Simulation summary

## Ru (No. 194), impurity-diffusion jump of one zinc atom into a neighboring ruthenium vacancy, 2.7 Å jump with fractional vector 1, 1, 0
LAK + a wind-force scattering model results
remark: the same calculation in r2SCAN missed its lab check; its sign is often wrong in transition metals
wind effective charge–resistivity product K for current along the hop direction (negative if the atom is pushed with the electrons): 38 uOhm cm

## Pt2Al3 (P-3m1), jump of one host Pt atom into a neighboring Pt vacancy, 4.23 Å jump with fractional vector 0.33, 0.67, 0.67
PBEsol + a wind-force scattering model results
remark: the same calculation in r2SCAN missed its lab check; its sign is often wrong in transition metals; the jump passes through an intermediate minimum
wind effective charge–resistivity product K for current along the hop direction (negative if the atom is pushed with the electrons): -337 uOhm cm